Hg<sub>2</sub>OS [No. 8] | GGA-PBEsol | formation energy: -0.20 eV per atom
FrK<sub>2</sub>I<sub>2</sub>Br [No. 8] | GGA-PBEsol | formation energy: -1.68 eV per atom
RuCd<sub>2</sub> [No. 140] | optB86b-vdW | formation energy: 0.30 eV per atom
Al<sub>2</sub>AsBi [No. 122] | PET-MAD-S 1.6 (machine-learned potential) | formation energy: -0.27 eV per atom